austenitic GaMnNi2, (001) in-plane biaxial strain of +1% by PBE -> net magnetic moment 1.03 μB/atom; vs lab value: unstrained GaMnNi2 (Fm-3m): saturation moment per atom 1 μB (bulk samples)
Al2YbGdO6 (P-3m1), under 10 GPa by r²SCAN+rVV10 (remark: 4f moments left out) -> net magnetic moment 0.70 μB/atom
NiScBa3O6 (R-3c) by r2SCAN -> net magnetic moment 0.09 μB/atom
Ni2FeMn (Pmmm), -3.6% uniaxial deformation along [001], cell otherwise fixed by PBE -> net magnetic moment 1.78 μB/atom
CoFe4O5 (I4/mmm) by PBEsol -> net magnetic moment 1.90 μB/atom
CrAgNaF6 (P321) by PBE+U -> net magnetic moment 0.22 μB/atom
Fe2CoNiB4 (Pm), +2% biaxial strain in the (010) plane by PBEsol -> net magnetic moment 0.16 μB/atom
Ba3ZrRu2O9 (P-3m1) by PBE -> net magnetic moment 0.27 μB/atom